Computed values

Compound & Space group & Case & Functional & Remark & Result \\
\hline
intermetallic Zr3Pd4Bi4 & I-42m & at 300 K & DFT-r2SCAN & - & frequency below which heat is carried (50%) 32 cm-1; frequency below which heat is carried (90%) 69 cm-1 \\
lanthanum gold oxide (LaAuO) & P4/nmm & - & r2SCAN + spin-orbit coupling & The undoped crystal's own electrons and holes change the coefficient by 10 μV/K or more up to 10¹⁹ per cm³ at 600 K and up to 10²⁰ at 900 K, and the second set's often at heavier doping and lower temperature too. Those values, of which some even have their sign reversed, hang on the gap, and on giving electrons and holes the same relaxation time. r2SCAN usually makes a gap too narrow. HSE06 gives these bands a gap of 0.34 eV & undoped Seebeck coefficient (a, 300 K) -778 μV/K; undoped Seebeck coefficient (a, 600 K) -419 μV/K; undoped Seebeck coefficient (a, 900 K) -272 μV/K; undoped Seebeck coefficient (c, 300 K) 889 μV/K; undoped Seebeck coefficient (c, 600 K) 529 μV/K; undoped Seebeck coefficient (c, 900 K) 408 μV/K \\
barium yttrium gold oxide (Ba2YAuO6) & Fm-3m & - & DFT-r2SCAN & - & energy above hull 0.0 meV/atom; cohesive energy 5.19 eV/atom; density 7.39 g/cm³; formation energy with spin-orbit coupling -2.346 eV/atom \\
W3Se4S2 & P-6m2 & - & r2SCAN and r2SCAN+rVV10 & - & highest polar longitudinal frequency 426 cm-1 \\